Calculated properties

Crystal; Symmetry; System; Functional; Result
BaLa2ZnO5; I4/mcm; gap: HSE06, wavelength: 589, thickness: 500; r2SCAN with independent particles and HSE06's gap; "spread in the absorption edge across light polarizations 0.16 eV; abs. coeff. (589 nm) 0.00 per μm; theoretical maximum solar cell efficiency for a film 500 nm thick 0.0 %; ε∞ (IPA) 4.14; Abbe number 37.7"
PbCa3Se4; Pmmm; gap: HSE06, wavelength: 589, thickness: 500; r2SCAN with independent particles and HSE06's gap; "spread in the absorption edge across light polarizations 0.58 eV; abs. coeff. (589 nm) 0.00 per μm; theoretical maximum solar cell efficiency for a film 500 nm thick 10.2 %; ε∞ (IPA) 6.81"
Zn3MgO4; Cm; gap: HSE06, wavelength: 589, thickness: 500; r2SCAN with independent particles and HSE06's gap; "spread in the absorption edge across light polarizations 0.10 eV; abs. coeff. (589 nm) 0.00 per μm; theoretical maximum solar cell efficiency for a film 500 nm thick 3.2 %; ε∞ (IPA) 3.41; Abbe number 17.5"
V2Ga4O9; C2/m; gap: HSE06, wavelength: 589, thickness: 500; r2SCAN+U with independent particles and HSE06's gap; "spread in the absorption edge across light polarizations 0.09 eV; abs. coeff. (589 nm) 0.00 per μm; theoretical maximum solar cell efficiency for a film 500 nm thick 1.8 %; ε∞ (IPA) 3.71; Abbe number 33.9"